Computed values

Q: What does AM05 give for ZnPt3Mg4 [#123]?
A: The density of states within about 0.2 eV of the Fermi level is 0.281 states/eV per atom.

Q: What does SCAN+rVV10 give for NiCo3 [#194] (remark: doubtful: the average over energy may be far from the value at the Fermi level itself, and can even change the other way)?
A: The density of states within about 0.2 eV of the Fermi level is 0.534 states/eV per atom.